the reaction (EtCp)* + O* → cyclo[C(CH2CH2)CHCHCHCH]* + OH* on Ru(10-11); r2SCAN+rVV10//rev-vdW-DF2 (remark: not checked against measurements); reaction energy with each species adsorbed separately: 0.22 eV
reaction MoO(Cp)* → MoO* + (Cp)* on Mo(111); rev-vdW-DF2 (remark: this method puts whole depositions too far uphill); reaction energy with each species adsorbed separately: 0.03 eV